Calculated properties

Task: estimate the r2SCAN result for the Re impurity in Al at T = 450 K.
Answer: solute misfit volume -6.20 Å^3